the gas-phase protolysis SiH3N(CH3)2 + CH3OH → SiH2(N(CH3)2)(OCH3) + H2 by transition-state theory with Eckart tunneling on PW6B95-D3(BJ)//ωB97X-D3(BJ) (remark: the same calculation in ωB97M-V missed its lab check on rates) -> log10(k_∞/cm³ molecule⁻¹ s⁻¹) at 100 °C -30.2, log10(k_∞/cm³ molecule⁻¹ s⁻¹) at 200 °C -27.0, log10(k_∞/cm³ molecule⁻¹ s⁻¹) at 300 °C -24.9, log10(k_∞/cm³ molecule⁻¹ s⁻¹) at 400 °C -23.4
P-doped silica glass (PSG, atomic P/Si = 1/8, Si32P4O74 supercell), reaction P-O + NH3 → P-NH2 + H-O of one molecule with one P-O bond, at one 1.58 Å bond picked for a low transition state, with the attacked P bonded to 4 O, and the leaving O to 2 P at an angle of 132° to the bond, with the molecule beside it, before it reacts by r2SCAN+rVV10 (remark: the glass is a bond-switching model; other bonds change too) -> q_Bader(attacked P) 3.77 e, AIM charge on the departing oxygen atom -1.55 e, Bader effective charge of the N atom originating from the molecule -1.43 e, QTAIM charge of the transferred H atom 0.49 e
the reaction HCO* → CO* + H* on Al-terminated γ-TiAl(110) by harmonic transition-state theory on rev-vdW-DF2 (remark: this method missed its lab check on barriers) -> base-10 logarithm of the forward reaction rate constant in s⁻¹ at 200 °C 8.9, base-10 logarithm of the forward reaction rate constant in s⁻¹ at 300 °C 9.8, base-10 logarithm of the forward reaction rate constant in s⁻¹ at 400 °C 10.3, common logarithm of the rate constant of the back reaction in s⁻¹ per site, at 300 °C and unit coverages 7.0
Ag in Fm-3m, A step (close-packed, with a square microfacet) on the (111) surface, unreconstructed, one layer high, from the vicinal (557) surface with terraces 14.1 Å wide by DFT-PBEsol -> drop in ledge energy per repeat length on geometry optimization 38 meV, excess broken bonds over the flat terrace per repeat unit of the step edge (bond length ≤ 3.44 Å) 2, period along the step edge 2.87 angstrom, step height h 2.34 angstrom
CO adlayer on the Mo(321) surface, 1.11 nm² cell by optB88-vdW//rev-vdW-DF2 -> coverage-averaged adsorption energy at 0.9/nm², per adsorbate, negative when stable -2.12 eV, coverage-averaged adsorption energy at 5.4/nm², per adsorbate, negative when stable -2.09 eV, coverage-averaged adsorption energy at 7.2/nm², per adsorbate, negative when stable -1.96 eV, coverage-averaged adsorption energy at 9.0/nm², per adsorbate, negative when stable -1.88 eV, coverage-averaged adsorption energy at 10.8/nm², per adsorbate, negative when stable -1.78 eV, coverage-averaged adsorption energy at 14.4/nm², per adsorbate, negative when stable -1.60 eV
o-HfO2 in #29, fluorine-for-oxygen substitution, on the 4a site with 3 Hf + 1 O neighbours at a mean 2.21 Å by DFT-HSE06 -> nearest-neighbour distance d_NN of F (neighbour: Hf), charge -1 2.20 angstrom, magnitude of the F displacement from its lattice site for defect charge -1 0.08 angstrom
layered hexagonal phase of AlN with hafnium on 6.25% of the cation sites and a compensating cation-vacancy concentration of 2.08% of those sites, constrained to stay flat, stress-free, one quasi-random Al44Hf3N48 cell by DFT-r2SCAN (remark: not checked against measurements) -> relative energy with respect to the wurtzite phase 186.4 meV per formula unit
tetragonal Al3Hf in #139, O substituting for Al in an off-center position, the 4d Al site, D022 structure by DFT-PBEsol (remark: not checked against measurements) -> relative formation energy of O (most stable site = 0) under extreme Al-rich conditions, at which a native defect forms at no energy cost 2.81 eV, relative formation energy of O (most stable site = 0) under extreme Hf-rich conditions, at which a native defect forms at no energy cost 1.50 eV, formation energy relative to the most stable O site, at the midpoint of the chemical potential range 1.87 eV
amorphous In-Ga-Zn oxide (In:Ga:Zn = 4:1:1), hydroxyl's O at an O vacancy holding two H (charge +2) by r2SCAN ΔSCF (remark: a learned potential made the glass; some sites include a lasting rearrangement of the glass) -> O 1s binding energy shift scatter (1σ, 4 sites) 0.25 eV
amorphous form of InGaZnO4, Zn atom (bonded to 4 O; 3.51 Å from the defect) at interstitial H (charge +1; as a hydroxyl; nearest metals Zn at 2.4 Å, In at 2.7 Å, In at 2.9 Å, Zn at 2.9 Å and In at 2.9 Å) by HSE06 on r2SCAN geometries (remark: such values missed their lab check; a learned potential made the glass; includes a lasting rearrangement of the glass) -> ⁶⁷Zn NQCC (C_Q) 32.0 MHz
cubic Pd in #225, foreign Cd atom on the (111) crystal face, unreconstructed, with the B step (close-packed, with a triangular microfacet), on the vicinal (332) surface with terraces 12.7 Å wide, one Cd per 8.2 Å of step, with Cd attached to the step as an adatom by DFT-PBEsol -> vertical distance above the unrelaxed step edge -0.01 angstrom, in-plane offset Δx from the unrelaxed step edge in the step-down direction 2.30 angstrom, d_min(Cd-Pd) 2.70 angstrom
bare TiN(100) surface, bis(ethylcyclopentadienyl)ruthenium adsorbed on a full inhibitor layer of butanal (bound by butanal → C4H7O* + ½ H2; 5.6 per nm²), 1.78 nm² cell, gas at 10 Pa by transition-state theory on optB88-vdW//r2SCAN+rVV10 (remark: not checked against measurements; with estimated vibrations) -> log₁₀ of the equilibrium fractional surface coverage of the undissociated molecule at 250 °C, reactions excluded -5.0
OH-terminated hexagonal La2O3(0001) at a coverage of 10.0 OH nm⁻², butanethiol adsorbed, 1.20 nm² cell by transition-state theory on optB88-vdW//r2SCAN+rVV10 (remark: not checked against measurements; includes a rearrangement of the surface; the slab has a lower form; the surface has many forms, and lower ones may exist) -> k_B T² d ln k_des/dT for molecular desorption at 250 °C 0.78 eV, log10 of the rate constant for non-dissociative desorption in s⁻¹ at 150 °C 8.3, log10 of the rate constant for non-dissociative desorption in s⁻¹ at 250 °C 10.1, log10 of the rate constant for non-dissociative desorption in s⁻¹ at 350 °C 11.3, log10 of the rate constant for non-dissociative desorption in s⁻¹ at 450 °C 12.1
amorphous InGaZnO_x (In/Ga/Zn molar ratio 2/1/1), Ga atom (bonded to 4 O at 1.84 to 1.86 Å), defect-free, quenched sample 3 by r2SCAN with semicore states (remark: such values missed their lab check; a learned potential made the glass) -> ⁷¹Ga quadrupole coupling constant (C_Q) -10.6 MHz
cubic BAs in #216, interstitial nitrogen by G₀W₀@r2SCAN + r2SCAN relaxation energies (remark: a lower state may be missing; not converged with the cell's size; not checked against measurements) -> ε(+1/0) − E_v 0.81 eV, ε(0/−1) − E_v 1.13 eV
tetragonal LaRh2P2 in #129, r2SCAN structure by LAK + Boltzmann transport with a constant mean free path (remark: not checked against measurements) -> three-axis-averaged transverse orbital Δρ/ρ(0) at Bℓ = 100 T nm (ℓ the mean free path) 1.4 %, three-axis-averaged transverse orbital Δρ/ρ(0) at Bℓ = 1000 T nm (ℓ the mean free path) 39 %, orbital Δρ_∥/ρ_0 averaged over three axes at Bℓ = 100 T·nm 0.83 %, orbital Δρ_∥/ρ_0 averaged over three axes at Bℓ = 1000 T·nm 14 %